rev-vdW-DF2 gives the reaction cod* → cyclo[CCH2CH2CHCHCH2CH2CH]* + H* on Ru(0001) (cod: 1,5-cyclooctadiene) (remark: not checked against measurements) a reaction energy for separately adsorbed reactants and products of -0.43 eV.